At the harmonic transition-state theory on r2SCAN+rVV10//rev-vdW-DF2 level, SiH2OC(CH3)(CHC(CH3)(O))* → acac* + SiH2* on Ru(10-11) (acac: acetylacetonate) (remark: the same calculation in rev-vdW-DF2 missed its lab check on barriers; the barrier may be too low, as DFT didn't follow the whole path) shows a log10 of the rate constant of the forward reaction in s⁻¹ at 200 °C of 12.4, a log10 of the rate constant of the forward reaction in s⁻¹ at 300 °C of 12.5 and a log10 of the rate constant of the forward reaction in s⁻¹ at 400 °C of 12.6.
At the harmonic transition-state theory on optB88-vdW//rev-vdW-DF2 level, the reaction Rh(CH2CHCHCH2)(Cp)* → Rh(cyclo[CCHCHCHCH])(CH2CHCHCH2)* + H* on Rh(211) precovered with 7.9 NH per nm² (surface cell area 1.78 nm²) (remark: the same calculation in rev-vdW-DF2 missed its lab check on clean surfaces' barriers; may be too fast, as any rise to the separated fragments isn't counted) shows a log10 of the rate constant of the forward reaction in s⁻¹ at 200 °C of 3.7, a log10 of the rate constant of the forward reaction in s⁻¹ at 300 °C of 5.0, a log10 of the rate constant of the forward reaction in s⁻¹ at 400 °C of 6.0 and a log10 of the probability of reaction per impinging gas molecule at 300 °C, provided the layer does not block it of -2.9.
According to harmonic transition-state theory on RPBE//rev-vdW-DF2, the dissociation of adsorbed SiH3Cl into adsorbed SiH3 and adsorbed Cl on the Si-terminated (011) surface of MnP-type RhSi (b < a < c setting) precovered with 10.1 F per nm² (surface cell area 1.58 nm²) (remark: the surface itself rearranges; the layer rearranges into a lower form than its reference; an adsorbed state may be short-lived; the layer has a lower arrangement that the search missed; the barrier may be too high, as the path starts above the reactants' lowest state; counts from the reactant's rearranged layer; the top may be too high, as its layer is in a higher form than the reactant's; may include a further rebuilding of the surface; a lower path, on which other bonds change too, may exist; DFT didn't follow the whole path; the reactant is unbound in this method, so this means little) has a log10 of the rate constant of the forward reaction in s⁻¹ at 200 °C of -27.9, a log10 of the rate constant of the forward reaction in s⁻¹ at 300 °C of -20.9 and a log10 of the rate constant of the forward reaction in s⁻¹ at 400 °C of -15.9.
According to harmonic transition-state theory on RPBE//rev-vdW-DF2, the reaction Mo((CH3)3CN)2(N(CH3)2)2* → Mo((CH3)3CN)2(N(CH3)2)* + N(CH3)2* on Mo(321) precovered with 3.0 N(CH3)2 per nm² (surface cell area 1.67 nm²) (remark: the program warned about an electronic state; an adsorbed state may be short-lived; may be too fast, as any rise to the separated fragments isn't counted; the reactant is unbound in this method, so this means little) has a log10 of the rate constant of the forward reaction in s⁻¹ at 200 °C of -59.2, a log10 of the rate constant of the forward reaction in s⁻¹ at 300 °C of -47.9 and a log10 of the rate constant of the forward reaction in s⁻¹ at 400 °C of -39.9.
At the harmonic transition-state theory on optB88-vdW//rev-vdW-DF2 level, Al(CH3)ClI* → Al(CH3)I* + Cl* on η2-CuAl(001) (Al/Cu-terminated, axis convention b < c < a) (remark: the same calculation in rev-vdW-DF2 missed its lab check on barriers) shows a log10 of the rate constant of the forward reaction in s⁻¹ at 200 °C of 9.4, a log10 of the rate constant of the forward reaction in s⁻¹ at 300 °C of 10.0, a log10 of the rate constant of the forward reaction in s⁻¹ at 400 °C of 10.5, a log10 of the reverse rate coefficient in s⁻¹ per surface site at 300 °C, for unit coverages of the reacting species of 10.6 and a log10 of the reaction probability per incident gas molecule at 300 °C of 0.0.
According to harmonic transition-state theory on rev-vdW-DF2, the reaction Ni(Me-amd)* → Ni(CH3NC(CH3)NCH2)* + H* on Ni/Si-terminated NiSi(010) (axes b < a < c) (Me-amd: N,N'-dimethylacetamidinate) (remark: this method missed its lab check on barriers) has a log10 of the rate constant of the forward reaction in s⁻¹ at 200 °C of 1.7, a log10 of the rate constant of the forward reaction in s⁻¹ at 300 °C of 3.6, a log10 of the rate constant of the forward reaction in s⁻¹ at 400 °C of 4.9 and a log10 of the reverse rate coefficient in s⁻¹ per surface site at 300 °C, for unit coverages of the reacting species of -2.3.
According to harmonic transition-state theory on rev-vdW-DF2, HCN(ads) → CN(ads) + H(ads) on Al-terminated NiAl(100) (remark: this method missed its lab check on barriers) has a log10 of the rate constant of the forward reaction in s⁻¹ at 200 °C of 2.0, a log10 of the rate constant of the forward reaction in s⁻¹ at 300 °C of 4.1, a log10 of the rate constant of the forward reaction in s⁻¹ at 400 °C of 5.6, a log10 of the reverse rate coefficient in s⁻¹ per surface site at 300 °C, for unit coverages of the reacting species of 4.7 and a log10 of the reaction probability per incident gas molecule at 300 °C of 0.0.
According to harmonic transition-state theory on rev-vdW-DF2, the decomposition of adsorbed IrF to Ir and F adatoms on Ir(111) precovered with 16.5 × 10¹⁴ Si atoms/cm² (surface cell area 1.03 nm²) (remark: this method missed its lab check on clean surfaces' barriers; the surface itself rearranges; the layer rearranges into a lower form than its reference; the layer has a lower arrangement that the search missed; counts from the reactant's rearranged layer; the top may be too high, as its layer is in a higher form than the reactant's; the layer is metastable) has a log10 of the rate constant of the forward reaction in s⁻¹ at 200 °C of 9.4, a log10 of the rate constant of the forward reaction in s⁻¹ at 300 °C of 9.9 and a log10 of the rate constant of the forward reaction in s⁻¹ at 400 °C of 10.3.
According to harmonic transition-state theory on r2SCAN+rVV10//rev-vdW-DF2, the reaction C2H4* → 2 CH2* on Al-terminated D023-ZrAl3(110) (remark: the same calculation in rev-vdW-DF2 missed its lab check on barriers) has a log10 of the rate constant of the forward reaction in s⁻¹ at 200 °C of -4.1, a log10 of the rate constant of the forward reaction in s⁻¹ at 300 °C of -1.0, a log10 of the rate constant of the forward reaction in s⁻¹ at 400 °C of 1.2, a log10 of the reverse rate coefficient in s⁻¹ per surface site at 300 °C, for unit coverages of the reacting species of -7.7 and a log10 of the reaction probability per incident gas molecule at 300 °C of -8.5.
At the harmonic transition-state theory on r2SCAN+rVV10//rev-vdW-DF2 level, the reaction Ru(chd)(CO)3* → Ru(CO)3* + chd* on Al-terminated RuAl(100) precovered with 14.9 Al per nm² (1.61 nm² cell, chd: 1,3-cyclohexadiene) (remark: the same calculation in rev-vdW-DF2 missed its lab check on clean surfaces' barriers; the surface itself rearranges; the layer is metastable; DFT didn't follow the whole path; may be too fast, as any rise to the separated fragments isn't counted) shows a log10 of the rate constant of the forward reaction in s⁻¹ at 200 °C of 9.3, a log10 of the rate constant of the forward reaction in s⁻¹ at 300 °C of 9.7 and a log10 of the rate constant of the forward reaction in s⁻¹ at 400 °C of 10.0.
According to harmonic transition-state theory on rev-vdW-DF2, the reaction Al(Me-amd)(CH3)* → Al(CH3)* + Me-amd* on Al/Cu-terminated θ-CuAl2(101) (Me-amd: N,N'-dimethylacetamidinate) (remark: this method missed its lab check on barriers) has a log10 of the rate constant of the forward reaction in s⁻¹ at 200 °C of 6.6, a log10 of the rate constant of the forward reaction in s⁻¹ at 300 °C of 7.5, a log10 of the rate constant of the forward reaction in s⁻¹ at 400 °C of 8.0 and a log10 of the reverse rate coefficient in s⁻¹ per surface site at 300 °C, for unit coverages of the reacting species of 10.2.
According to harmonic transition-state theory on rev-vdW-DF2, MoO2I* → MoO2* + I* on the Mo/Si-terminated (110) surface of tetragonal MoSi2 (remark: this method missed its lab check on barriers; the saddle has no imaginary mode on a rigid slab) has a log10 of the rate constant of the forward reaction in s⁻¹ at 200 °C of 7.4, a log10 of the rate constant of the forward reaction in s⁻¹ at 300 °C of 8.3, a log10 of the rate constant of the forward reaction in s⁻¹ at 400 °C of 8.9 and a log10 of the reverse rate coefficient in s⁻¹ per surface site at 300 °C, for unit coverages of the reacting species of 9.7.
According to harmonic transition-state theory on rev-vdW-DF2, the reaction SiH2N(CH3)2* → N(CH3)2* + SiH2* on Co/Si-terminated CoSi2(110) (remark: this method missed its lab check on barriers; the saddle has no imaginary mode on a rigid slab; the barrier may be too low, as DFT didn't follow the whole path) has a log10 of the rate constant of the forward reaction in s⁻¹ at 200 °C of 6.3, a log10 of the rate constant of the forward reaction in s⁻¹ at 300 °C of 7.6, a log10 of the rate constant of the forward reaction in s⁻¹ at 400 °C of 8.5 and a log10 of the reverse rate coefficient in s⁻¹ per surface site at 300 °C, for unit coverages of the reacting species of 4.8.
According to harmonic transition-state theory on RPBE//rev-vdW-DF2, the reaction HCN* → CH* + N* on Pt(111) has a log10 of the rate constant of the forward reaction in s⁻¹ at 200 °C of -4.4, a log10 of the rate constant of the forward reaction in s⁻¹ at 300 °C of -1.5, a log10 of the rate constant of the forward reaction in s⁻¹ at 400 °C of 0.6, a log10 of the reverse rate coefficient in s⁻¹ per surface site at 300 °C, for unit coverages of the reacting species of -3.5 and a log10 of the reaction probability per incident gas molecule at 300 °C of -14.3.
According to harmonic transition-state theory on RPBE//rev-vdW-DF2, the dissociation of SiH3F* into SiH3* and F* on the Si-terminated HfSi(210) surface (lattice parameters b < c < a) has a log10 of the rate constant of the forward reaction in s⁻¹ at 200 °C of 6.4, a log10 of the rate constant of the forward reaction in s⁻¹ at 300 °C of 7.5, a log10 of the rate constant of the forward reaction in s⁻¹ at 400 °C of 8.3, a log10 of the reverse rate coefficient in s⁻¹ per surface site at 300 °C, for unit coverages of the reacting species of 4.6 and a log10 of the reaction probability per incident gas molecule at 300 °C of -2.9.
According to harmonic transition-state theory on RPBE//rev-vdW-DF2, *Hf(NH)F2 → *Hf(NH)F + *F on the Hf/N-terminated HfN(100) facet has a log10 of the rate constant of the forward reaction in s⁻¹ at 200 °C of 0.6, a log10 of the rate constant of the forward reaction in s⁻¹ at 300 °C of 2.6, a log10 of the rate constant of the forward reaction in s⁻¹ at 400 °C of 4.0 and a log10 of the reverse rate coefficient in s⁻¹ per surface site at 300 °C, for unit coverages of the reacting species of 4.0.
According to harmonic transition-state theory on r2SCAN+rVV10//rev-vdW-DF2, Mo(OH)Cl4(ads) → MoOCl4(ads) + H(ads) on Si-terminated Mo5Si3(110) (remark: the same calculation in rev-vdW-DF2 missed its lab check on barriers) has a log10 of the rate constant of the forward reaction in s⁻¹ at 200 °C of 5.0, a log10 of the rate constant of the forward reaction in s⁻¹ at 300 °C of 6.4, a log10 of the rate constant of the forward reaction in s⁻¹ at 400 °C of 7.4 and a log10 of the reverse rate coefficient in s⁻¹ per surface site at 300 °C, for unit coverages of the reacting species of 4.6.